DFT results

* Yb2Ge2O7 (space group Fd-3m), absolute temperature 600 K: r²SCAN cubic-to-harmonic force ratio in percent at classical thermal displacements 17, Γ_4ph as a percentage of Γ_total for heat-carrying phonons 12, percentage contribution of tunneling to thermal conductivity 21